With PET-OMAD-S+D3(BJ) (machine-learned potential), we obtain for monoclinic InGa₂Se₃ [C2/m] an enthalpy of formation of -0.46 eV/atom.
Calculations on monoclinic SnWS₂Se₂ [C2/m] with HSE (remark: doubtful: it includes the strain energy of another functional's geometry) yield an enthalpy of formation of -0.31 eV/atom.
Calculations on CsTaI6 [C2/m] with LDA (remark: doubtful: it includes the strain energy of another functional's geometry) yield an enthalpy of formation of -1.05 eV/atom.
With PET-OMat-S (machine-learned potential), we obtain for Sc5HfLi4 [P4/mmm] an enthalpy of formation of 0.17 eV/atom.
Calculations on tetragonal Ta₈Ru₃Mg [P4/mmm] with r²SCAN yield an enthalpy of formation of -0.12 eV/atom.
Calculations on cubic TiCu₄Cd [F4̄3m] with HSE yield an enthalpy of formation of -0.01 eV/atom.
Calculations on BAlPSb [Fmm2] with GGA-PBEsol yield an enthalpy of formation of 0.06 eV/atom.
With r²SCAN, we obtain for orthorhombic Ti₃Co₂NiSi₃ [Amm2] an enthalpy of formation of -0.77 eV/atom.
With GGA-PBEsol, we obtain for rhombohedral Pb₄SnS₂Se₃ [R3̄m] an enthalpy of formation of -0.53 eV/atom.
With GGA-PBEsol, we obtain for orthorhombic Au₃TaSe₄ [Ima2] an enthalpy of formation of -0.14 eV/atom.
With r²SCAN, we obtain for FeCo3Ni3 [R3m] (remark: doubtful: it includes the strain energy of another functional's geometry) an enthalpy of formation of 0.02 eV/atom.
With MACE-MPA-0 (machine-learned potential), we obtain for orthorhombic Bi₂GeO₅ [Cmc2₁] an enthalpy of formation of -1.60 eV/atom.
With PET-MAD-S 1.6 (machine-learned potential), we obtain for trigonal In₆P₃BiSb₂ [P3m1] an enthalpy of formation of -0.21 eV/atom.
With GGA-PBEsol, we obtain for orthorhombic ordered Ba₀.₅Sr₀.₅Al₂S₂Se₂ [C222] an enthalpy of formation of -1.37 eV/atom.
With SevenNet-0 (machine-learned potential), we obtain for rhombohedral La₂PbHfO₆ [R3] an enthalpy of formation of -3.01 eV/atom.
Calculations on monoclinic ordered Sr₀.₅Ca₀.₅As₂ [C2/m] with vdW-DF3-opt1 yield an enthalpy of formation of -0.68 eV/atom.
With r²SCAN, we obtain for rhombohedral ordered In₀.₈Al₀.₂P₀.₄As₀.₆ [R3m] an enthalpy of formation of -0.42 eV/atom.
Calculations on monoclinic NaAuS₂ [C2/m] with MACE-MPA-0 (machine-learned potential) yield an enthalpy of formation of -0.51 eV/atom.
With BLYP, we obtain for monoclinic Cd₃Zn₄SSe₆ [Cm] (remark: doubtful: it includes the strain energy of another functional's geometry) an enthalpy of formation of -0.73 eV/atom.
With r²SCAN, we obtain for tetragonal Nb₅Mn₄Ru [P4/mmm] an enthalpy of formation of -0.05 eV/atom.
Calculations on orthorhombic MgTiAg₄ [Cmmm] with LDA yield an enthalpy of formation of -0.12 eV/atom.
With GGA-PBEsol, we obtain for tetragonal Sc₄Ga₂O [I4/mmm] an enthalpy of formation of -1.28 eV/atom.
With SOGGA11, we obtain for tetragonal HgPt₅Pd₂ [I4/mmm] an enthalpy of formation of -0.01 eV/atom.
With vdW-DF-cx, we obtain for tetragonal Ba₂Ag₃Se₂S₂ [I4/mmm] an enthalpy of formation of -1.10 eV/atom.